Simulation summary

compound	symmetry	theory	width of the hyperbolic region [eV]	mean interband ε″ (800–2500 nm)
Ga₃ZnHf₄	Pmm2	r2SCAN	0.00	25